WMo₂ (space group Fmmm), +1.5% biaxial strain in the (001) plane, other dimensions held / SevenNet-l3i5 (machine-learned potential) / lowest optical phonon frequency at Γ (imaginary shown as negative): 71.68 cm^-1
ordered In₀.₅Ga₀.₅As₀.₅Sb₀.₅ (space group P3m1) / DFT-PBEsol / lowest optical phonon frequency at Γ (imaginary shown as negative): 32.57 cm^-1
CuGaSeTe (space group I2₁2₁2₁), +2% biaxial strain in the (001) plane / PET-MAD-S 1.6 (machine-learned potential) / lowest optical phonon frequency at Γ (imaginary shown as negative): 57.14 cm^-1
CaCdI4 (space group C2/m) / PET-OMat-S+D3(BJ) (machine-learned potential) / lowest optical phonon frequency at Γ (imaginary shown as negative): 36.50 cm^-1
Sc₂AlN₃ (space group I4/mmm), +2.4% biaxial strain in the (110) plane, other dimensions held / DFT-PBE / lowest optical phonon frequency at Γ (imaginary shown as negative): -153.3 cm^-1
Al₆P₅As (space group P3m1) / DFT-PBEsol / lowest optical phonon frequency at Γ (imaginary shown as negative): 55.05 cm^-1 / average high-frequency dielectric constant: 8.495
CuBr (cuprous bromide), 2D slab, on the lattice of CuI / PET-OMat-S (machine-learned potential) / lowest optical phonon frequency at Γ (imaginary shown as negative): -34.37 cm^-1
ordered Mg₀.₂₅Cd₀.₇₅S₀.₅Se₀.₅ (space group P3m1) / PET-OMAD-S (machine-learned potential) / lowest optical phonon frequency at Γ (imaginary shown as negative): 28.80 cm^-1
GeCSi₁₀ (space group Cm), +1.12% shear strain between [010] and [001] / PET-MAD-S 1.6 (machine-learned potential) / lowest optical phonon frequency at Γ (imaginary shown as negative): 115.2 cm^-1
ordered Sn₀.₇₅Ge₀.₂₅S₀.₅Se₁.₅ (space group P-3m1) / PET-OMat-S+D3(BJ) (machine-learned potential) / lowest optical phonon frequency at Γ (imaginary shown as negative): 14.56 cm^-1
KLaInTaO₆ (space group P4mm) / MACE-MPA-0 (machine-learned potential) / lowest optical phonon frequency at Γ (imaginary shown as negative): -66.76 cm^-1
ordered Mg₀.₇₅Zn₀.₂₅O (space group C2/m) / optB88-vdW / lowest optical phonon frequency at Γ (imaginary shown as negative): 161.1 cm^-1
ordered Sc₀.₅In₀.₅N (space group P3m1), -0.75% biaxial strain in the (0001) plane / DFT-PBEsol / lowest optical phonon frequency at Γ (imaginary shown as negative): 117.8 cm^-1 / average high-frequency dielectric constant: 6.886
vacancy-ordered double perovskite rubidium hexachlorostannate (space group Fm-3m), -3% uniaxial strain along [110] / DFT (r2SCAN) / lowest optical phonon frequency at Γ (imaginary shown as negative): 20.34 cm^-1 / average high-frequency dielectric constant: 2.771 / directionally averaged long-wavelength refractive index: 1.665 [measured: unstrained Rb2SnCl6 (Fm-3m): refractive index 1.658 (at 589 nm)]
PtCoNi2B2 (space group Fmm2) / PET-OMat-S (machine-learned potential) / lowest optical phonon frequency at Γ (imaginary shown as negative): 48.77 cm^-1
Sn₂C₅Si (space group P3m1) / PET-MAD-S 1.6 (machine-learned potential) / lowest optical phonon frequency at Γ (imaginary shown as negative): 73.37 cm^-1
ScBN₂ (space group R-3m) / DFT-PBEsol / lowest optical phonon frequency at Γ (imaginary shown as negative): -508.3 cm^-1
Tl₂TeCl₆ (space group Fm-3m) / DFT (LDA) / lowest optical phonon frequency at Γ (imaginary shown as negative): -45.11 cm^-1
TaS2, sheet, +2% biaxial strain in its plane / DFT-PBE / lowest optical phonon frequency at Γ (imaginary shown as negative): 207.8 cm^-1
Sr₂TiBiO₆ (space group P4/mmm) / SevenNet-0 (machine-learned potential) / lowest optical phonon frequency at Γ (imaginary shown as negative): -240.7 cm^-1
YSc₂InN₄ (space group I-4m2), +1% biaxial strain in the (001) plane / DFT-PBE / lowest optical phonon frequency at Γ (imaginary shown as negative): 104.2 cm^-1
TiVSi₂ (space group Pmm2) / MACE-MPA-0 (machine-learned potential) / lowest optical phonon frequency at Γ (imaginary shown as negative): 82.21 cm^-1
ordered Cd₀.₅Hg₀.₅I₂ (space group P-4m2), -1.5% biaxial strain in the (001) plane / PBE+D3 / lowest optical phonon frequency at Γ (imaginary shown as negative): 15.49 cm^-1
YScGaN₃ (space group Cmmm) / PET-OMat-S (machine-learned potential) / lowest optical phonon frequency at Γ (imaginary shown as negative): -200.0 cm^-1
ordered Hf₀.₅Zr₀.₅O₂ (space group P2₁/m) / DFT-PBE / lowest optical phonon frequency at Γ (imaginary shown as negative): 43.93 cm^-1 / average high-frequency dielectric constant: 5.256 / directionally averaged long-wavelength refractive index: 2.293
ordered Cd₀.₃₇₅Hg₀.₃₇₅Zn₀.₂₅Se (space group Cmm2), +1.6% biaxial strain in the (001) plane / DFT (r2SCAN) / lowest optical phonon frequency at Γ (imaginary shown as negative): 18.93 cm^-1
romarchite (stannous oxide), -2% biaxial strain in the (001) plane / rVV10 / lowest optical phonon frequency at Γ (imaginary shown as negative): 111.8 cm^-1
Y₃ScIn₄B₄N₁₂ (space group P3m1) / PET-MAD-S 1.6 (machine-learned potential) / lowest optical phonon frequency at Γ (imaginary shown as negative): 67.44 cm^-1
fluorite-type cobalt disilicide (space group Fm-3m) / SCAN / lowest optical phonon frequency at Γ (imaginary shown as negative): 324.0 cm^-1
chalcopyrite CdGeAs2 (space group I-42d) / SevenNet-l3i5+D3(BJ) (machine-learned potential) / lowest optical phonon frequency at Γ (imaginary shown as negative): 40.12 cm^-1
ZrMoCSn (space group Pmm2) / PET-OMAD-S (machine-learned potential) / lowest optical phonon frequency at Γ (imaginary shown as negative): 38.60 cm^-1
AlTaCo6 (space group P4/mmm) / EAM (force field) / lowest optical phonon frequency at Γ (imaginary shown as negative): 116.7 cm^-1